DFT results

When the band of the torsion of OH bonded to Si (mixed with the Si-O stretch of OH bonded to Hf and Si; one mode per cell) at the reacting site after the step O-Hf(OMe)3* → O-HfH(OMe)2* + H2C=O (earlier: Hf(OMe)4 monomer binds at O-H and loses OMe as MeOH) on OH-terminated α-cristobalite SiO2(101) with 4.9 single Si-OH groups per nm² (1.6 nm² supercell) is calculated with PBEsol (remark: not checked against measurements; another conformer than in r2SCAN+rVV10; the product may have lower forms; rough, from few k-points), the in-plane infrared intensity I_x + I_y per cell is 12 km/mol.
We ran PBEsol on the band of the Si-N stretch of NH bonded to Hf and two Si (one mode per cell) at the reacting site after the step N-H* + Hf(NMe2)4 → N-Hf(NMe2)3* + HNMe2 on a-Si3N4 surface model with NH2 and NH terminations (areal densities of 4.3 and 4.3 nm⁻², respectively) (1.2 nm² supercell) (remark: not checked against measurements; one small patch, and a learned potential made the glass; the product may have lower forms; rough, from few k-points) and found that its in-plane infrared intensity I_x + I_y per cell is 390 km/mol.
We ran PBEsol on the band of the Si-H stretch of SiH bonded to three Si (one mode per cell) at the reacting site after the step O-H* + HfCl4 → O-HfCl3* + HCl on Si(100)-(2×1), with one OH and one H on each dimer, and every OH on the same side of the row (1.2 nm² cell) (remark: not checked against measurements; the product may have lower forms) and found that its infrared intensity I_⊥ (per cell, field perpendicular to the surface plane) is 3.7 km/mol.
We ran PBEsol on the band of the scissor of SH2 bonded to Zn (3 modes per cell) at the reacting site before the step S-H* + MoO2Cl2 → S-MoO2Cl* + HCl on zinc-blende ZnS(110), with one H2S for each top Zn, a third of them split into SH and H (1.2 nm² cell) (remark: not checked against measurements) and found that its infrared intensity I_⊥ (per cell, field perpendicular to the surface plane) is 6.3 km/mol.